Calculations on an N atom (bonded to 2 C and Si, and to Ru of the surface) of intact adsorbed SiMe3(NMe2) on bare Ru(0001) (coverage 0.99 per nm²) with r2SCAN ΔSCF on r2SCAN+rVV10 geometries (remark: its lab check passed, but had no case like this) yield a N 1s core-level binding energy relative to E_F (calibrated against one experimental peak) of 399.37 eV.
With ωB97M-V//PBE0-D3(BJ), we obtain for the gas-phase reaction Zr(CF3)(NMe2)3 → Zr(NMe2)3 + CF3 (remark: not checked against measurements) a ΔH_diss(298 K) of the bond of 348.7 kJ mol⁻¹, a ΔG_rxn at 298 K and 1 bar of 295 kJ mol⁻¹, a ΔG_rxn at 500 K and 1 bar of 257 kJ mol⁻¹ and a ΔG_rxn at 700 K and 1 bar of 219 kJ mol⁻¹.
Calculations on a C atom (in a molecule with no bond to the surface; bonded to H and 2 O) of intact adsorbed HCOOH on amorphous SiO2 bearing 4.1 OH groups per square nanometer (coverage 0.69 per nm²) with HSE06 ΔSCF on r2SCAN+rVV10 geometries (remark: its lab check passed, but had no case like this; one small patch, and a learned potential made the glass; the surface is metastable, as it has a lower form; less sure, as electrons probably drifted into a level that the hole pulls down) yield a C 1s core ionization energy (relative to the vacuum level of the surface with no adsorbate, calibrated using one experimental peak) of 295.80 eV.
With RPBE//rev-vdW-DF2, we obtain for the loss of one H atom from adsorbed HCOOH to the Mo(110) surface, leaving HCOO* and H*, at a fluorine precoverage of 7.1 atoms per nm² (1.12 nm² cell) (remark: the layer rearranges into a higher form than its reference, and a lower one may exist; further bonds break past the saddle) a transition-state energy relative to the adsorbed reactant of 0.79 eV, a reverse barrier referenced to the products adsorbed separately of 1.53 eV and a ΔE_TS relative to the clean surface (gas-phase reference for both) of 0.86 eV.
Calculations on the gas-phase reaction SiCl3(CH2CH2CH3) + cyclo[OSiH2OSiH2OSiH2] → SiCl2(CH2CH2CH3)(OSiH2OSiH2OSiH2Cl) (second reactant: a molecular model of a siloxane ring of three Si; surface modeled: silica) with ωB97M-V//ωB97X-D3(BJ) yield a κ_Eck at 100 °C for the highest-lying TS of 1, a κ_Eck at 200 °C for the highest-lying TS of 1, a κ_Eck at 300 °C for the highest-lying TS of 1 and a κ_Eck at 400 °C for the highest-lying TS of 1.
Calculations on an O vacancy near the interface of amorphous ZrO2 on amorphous Al2O3 (1.9 Å into the amorphous Al2O3 from interface 1, total charge +1, reaction: H in the O vacancy → the vacancy + H on a nearby anion) with r2SCAN + harmonic transition-state theory (remark: one path at one site in one model; the products have a lower arrangement; only H's modes are counted; no tunnelling; not checked against measurements) yield a hydrogen/deuterium rate ratio of the back reaction at 125 °C of 3.9 and a hydrogen/deuterium rate ratio of the back reaction at 400 °C of 2.3.
With rev-vdW-DF2//r2SCAN+rVV10, we obtain for the reaction Ni* + 2 Cl* + 2 CF3COOH(g) → Ni vacancy + Ni(CF3COO)2(g) + 2 HCl(g) at a top Ni atom (originally bonded to 5 Cl) on NiCl2 (10-14) surface (1.44 nm² cell) (remark: r2SCAN+rVV10 missed its lab check on which materials etch; another spin state is close in energy) an overall reaction energy per atom removed of 3.43 eV.
With r2SCAN+rVV10, we obtain for one Cd atom on free-standing graphene with a six-atom hole (one ring) whose 6 rim atoms each carry one H (remark: this method missed its lab check) a binding energy at the most stable site, relative to the free atom (positive = bound) of 0.24 eV, an energy at the top of the pass-through barrier, relative to the atom far from the sheet of 2.32 eV, a ΔE at the most stable site vs. bulk Cd of 1.09 eV, a transition-state energy for passing through the sheet, relative to bulk Cd of 3.64 eV, an energy at the most stable site relative to an adatom on the pristine sheet of -0.06 eV and an energy relative to an adatom on the pristine sheet at the transition state for passing through of 2.49 eV.